Simulation summary

cubic LiRa2ReO6 in Fm-3m was studied in HSE06, where its theoretical minimum direct band gap equals 3.236 eV. Within GW (G0W0 from r2SCAN), monoclinic C3H6MoN2O6 in P21/m (at 3 GPa) is found to have a theoretical VBM–CBM gap of 5.32 eV.